Computed values

* Ni₂AgCu₂In (space group P-6m2): r²SCAN E_f 0.17 eV per atom
* MgHgS2 (space group P3m1): RPA@r²SCAN (remark: doubtful: it includes the strain energy of another functional's geometry) E_f -1.00 eV per atom
* Ag2InBi3 (space group Amm2): SOGGA (remark: doubtful: it includes the strain energy of another functional's geometry) E_f 0.09 eV per atom
* ordered AlP₀.₅Sb₀.₅ (space group P3m1): GGA-PBEsol E_f -0.26 eV per atom
* Mg₄Zn₂STe₅ (space group P3m1): DFT-LDA E_f -0.62 eV per atom
* MgCdHg4Se2Te4 (space group C2): DFT-LDA (remark: doubtful: it includes the strain energy of another functional's geometry) E_f -0.21 eV per atom
* Hf₃Pt (space group Pm-3n): HSE (remark: doubtful: it includes the strain energy of another functional's geometry) E_f -0.58 eV per atom
* Nb₈Cu (space group I4/mmm): HSE E_f 0.05 eV per atom